Computed values

La₂O₅Re [#87] by r2SCAN+rVV10 -> calculated density 7.56 g/cm³, energy relative to competing phases -38 meV atom⁻¹, atomisation energy per atom 6.94 eV/atom